Computed values

- chalcopyrite In0.5Ga0.5As, (110)-oriented surface, 10.4 Å film: r²SCAN ionization potential 5.13 eV
- B2NP (P-4m2), (100) surface, 13.0 Å film: HISS ionization potential 5.76 eV